We ran HSE12+SOC on PdCsBr3(010) surface [C2/m] (slab thickness = 5.4 Å) and found that its E_vac − E_CBM is 3.98 eV.

When AcAt3(0001) surface [P63/m] (slab thickness = 12.3 Å) is calculated with sX-LDA, the E_vac − E_CBM is 3.43 eV.

When the (010) surface of CsAgS3 [C2/c] (12.9 Å film) is calculated with SCAN+rVV10, the E_vac − E_CBM is 3.29 eV.

We ran r2SCAN on the (010) surface of Cs2PbSn2Te4 [C2/m] (8.8 Å film) and found that its E_vac − E_CBM is 3.46 eV.

We ran PBEsol on In3AsS3(010) surface [Cm] (slab thickness = 8.1 Å) and found that its E_vac − E_CBM is 4.43 eV.

When Tl4CsI5(001) surface [Immm] (slab thickness = 12.5 Å) is calculated with PBEsol, the E_vac − E_CBM is 2.73 eV.

When the (110) surface of LiAlO2 [I41/amd] (8.2 Å film) is calculated with LAK, the E_vac − E_CBM is 1.76 eV.

We ran r2SCAN+D3(BJ) on a free-standing 2D crystal of Ga2SeS [Imm2] (1L nanosheet) and found that its E_vac − E_CBM is 3.53 eV.

When IrKSe2(11-20) surface [R-3m] (slab thickness = 9.7 Å) is calculated with N12-SX, the E_vac − E_CBM is 2.73 eV.

We ran HSE06 on Al5P2Sb3(100) surface [I-4m2] (slab thickness = 8.3 Å) and found that its E_vac − E_CBM is 3.99 eV.

We ran HSEsol on a free-standing 2D crystal of Sb2SSe2 [R-3m] (2-layer-thick film) and found that its E_vac − E_CBM is 4.93 eV.

When Pb5S3SeTe(100) surface [Imm2] (slab thickness = 8.5 Å) is calculated with HSE06, the E_vac − E_CBM is 3.36 eV.

We ran LDA on neutral S_Se (site 2 of 2) in a sheet of Zr3S2Se4 (supercell of 27 atoms) and found that its E_vac − E_CBM is 5.41 eV.

We ran HSE06 on a (10-10) film of GdPdSb (about 8 Å thick) (remark: doubtful) and found that its E_vac − E_CBM is 4.28 eV.

We ran PBEsol on the (10-10) surface of KFeMo2O8 [P-3m1] (9.8 Å film) and found that its E_vac − E_CBM is 5.27 eV.

When the (010) surface of Bi2O3 [Pbcn] (10.4 Å film) is calculated with r2SCAN+D4, the E_vac − E_CBM is 2.22 eV.

When a (11-20) film of SrCuAs (about 8 Å thick (on the ordered crystal's own axes), with P for the outermost As) is calculated with HISS, the E_vac − E_CBM is 2.36 eV.

We ran rVV10 on a free-standing 2D crystal of beta-TeI (1L nanosheet) and found that its E_vac − E_CBM is 4.98 eV.

We ran MS1 on GaTlSe2(100) surface [I4/mcm] (slab thickness = 15.9 Å) and found that its E_vac − E_CBM is 5.06 eV.

We ran optB86b-vdW on La2O3(0001) surface [R-3c] (slab thickness = 10.3 Å) and found that its E_vac − E_CBM is 1.60 eV. Measurements on La2O3 (P-3m1) find an electron affinity of 1.9 eV.

When In2PAs(010) surface [Pmc21] (slab thickness = 7.3 Å) is calculated with r2SCAN, the E_vac − E_CBM is 3.91 eV.

When Ag3LiCl4(100) surface [I-42m] (slab thickness = 8.7 Å) is calculated with HISS+SOC, the E_vac − E_CBM is 4.51 eV.

We ran HSE06 on a free-standing 2D crystal of Pt2HfS3Se3 (remark: doubtful) and found that its E_vac − E_CBM is 4.67 eV.

When the (100) surface of MnAg3S4 [I-42m] (5.6 Å film) is calculated with HSE12s (remark: doubtful: this k-mesh is coarse for a metal), the E_vac − E_CBM is 5.56 eV.

We ran r2SCAN+D3(BJ) on a free-standing 2D crystal of ThNI [P4/nmm] (3-layer-thick film) and found that its E_vac − E_CBM is 3.09 eV.

We ran PBEsol on the (110) surface of antifluorite Rb2O [Fm-3m] (14.2 Å film) and found that its E_vac − E_CBM is 1.23 eV.

We ran rev-vdW-DF2 on a free-standing 2D crystal of Bi2S2Te [R3m] (1L nanosheet) (remark: doubtful) and found that its E_vac − E_CBM is 5.44 eV.

We ran rSCAN on Al3AsSb2(10-10) surface [P63mc] (slab thickness = 7.3 Å) and found that its E_vac − E_CBM is 3.92 eV.

When the (110) surface of Bi3InSe6 [Cmc21] (8.9 Å film) is calculated with PBEsol+D3(BJ), the E_vac − E_CBM is 4.18 eV.

We ran r2SCAN on FeMgF4(001) surface [C2/c] (slab thickness = 3.6 Å) and found that its E_vac − E_CBM is 4.05 eV.

We ran r2SCAN+D3(BJ)+SOC on ZnHg2S3(010) surface [Cmc21] (slab thickness = 7.0 Å) and found that its E_vac − E_CBM is 4.43 eV.

When PdRb2F3Cl(110) surface [Amm2] (slab thickness = 5.3 Å) is calculated with HSE06, the E_vac − E_CBM is 2.43 eV.